First-principles data

GeSiC2 in P-4m2, -2.25% biaxial strain in the (001) plane; GFN1-xTB (tight binding); electron effective mass: 0.38 electron masses
K$_{3}$AgCr$_{2}$O$_{8}$ in No. 164, +3.38% shear deformation between [0001] and [1$\bar{1}$00]; GGA-PBE (remark: doubtful); electron effective mass: 6.67 electron masses
MgPbZr2O6 in Pmm2; GGA-PBE; electron effective mass: 0.55 electron masses
CsKAs2F12 in P-1; GGA-PBEsol; electron effective mass: 0.88 electron masses